Calculated properties

r2SCAN+rVV10 predicts that Zn2Os(CN)6 (Immm) (remark: without LO-TO splitting) has a highest Γ-point phonon frequency of 2249 cm^-1.